Calculated properties

[HSE06] K₃S₆Sc₂U in C2/m, No. 12: calculated band gap = 1.02 eV
[HSE06] HgO₆Ru₂ in P-31m, No. 162: calculated band gap = 1.43 eV
[r2SCAN] Pd₄PtSb₃Sr₂ in P-4m2, No. 115: states at the Fermi level per eV per atom of its element (Sr 4d) = 0.35, states at the Fermi level per eV per atom of its element (Pd 4d) = 0.37, states at the Fermi level per eV per atom of its element (Pt 5d) = 0.63, states at the Fermi level per eV per atom of its element (Sb 5s) = 0.044, states at the Fermi level per eV per atom of its element (Sb 5p) = 0.61
[r²SCAN+U+rVV10] C₂H₆MnO₆ in P2₁/c, No. 14: largest spin moment within a sphere = 4.28 μB, mean spin splitting in the top 1 eV of filled states = 0.005 eV, mean spin splitting in the bottom 1 eV of empty states = 0.021 eV